First-principles data

Crystal  Functional  Remark  Result
Im-3m Na(110) on P6/mmm SrAg5(11-21)  r2SCAN+rVV10  -  interfacial work of separation 1.04 J/m^2; shortest interfacial contact distance 2.97 angstrom; contact potential difference (CPD) -0.640 eV
BaNb$_7$O$_9$(001) [P4/mmm]/ZnS(110) [F-43m]  r2SCAN+rVV10  this method failed a lab check: work of separation  interfacial work of separation 0.556 J/m^2
Pmmn CuTe(001) on F-43m AlP(110)  r2SCAN+rVV10  this method failed a lab check: work of separation  interfacial work of separation 0.284 J/m^2
V(100) [Im-3m]/NdCd(100) [Pm-3m]  r2SCAN+rVV10  -  interfacial work of separation 2.49 J/m^2; shortest interfacial contact distance 2.78 angstrom; contact potential difference (CPD) 0.854 eV
P63/mmc K3As(10-10) on Fm-3m Tl2PtCl6(111)  r2SCAN+rVV10  -  interfacial work of separation 0.864 J/m^2; shortest interfacial contact distance 2.94 angstrom; interfacial dipole -3.17 eV
CsH(100) [Fm-3m]/BaSiF$_6$(10-10) [R-3m]  r2SCAN+rVV10  -  interfacial work of separation 0.290 J/m^2; shortest interfacial contact distance 2.60 angstrom; interfacial dipole -1.04 eV
Fm-3m SnF3(100) on F-43m DyNiSb(100)  r2SCAN+rVV10  -  interfacial work of separation 1.03 J/m^2; shortest interfacial contact distance 2.24 angstrom; interfacial dipole 0.943 eV
AlAs(110) [F-43m]/Ag$_2$O$_3$(110) [Fdd2]  r2SCAN+rVV10  -  interfacial work of separation 4.95 J/m^2; shortest interfacial contact distance 1.69 angstrom; interfacial dipole -1.48 eV
InGaAs$_2$(001) [P-4m2] [zincblende (100)]/Ba$_2$SnO$_4$(001) [I4/mmm]  r2SCAN+rVV10  -  interfacial work of separation 0.995 J/m^2; shortest interfacial contact distance 1.92 angstrom; interfacial dipole 2.98 eV
Im-3m Ta(110) on P63mc BeO(11-20)  r2SCAN+rVV10  this method failed a lab check: work of separation  interfacial work of separation 1.34 J/m^2
Fm-3m ThO2(111) on Fm-3m CaF2(111)  r2SCAN+rVV10  -  interfacial work of separation 1.47 J/m^2; shortest interfacial contact distance 2.42 angstrom; interfacial dipole 0.116 eV
Fm-3m Ir(111) on I4/mcm CuAl2(110), fit 3  r2SCAN+rVV10  -  interfacial work of separation 4.66 J/m^2; shortest interfacial contact distance 2.36 angstrom; contact potential difference (CPD) 1.12 eV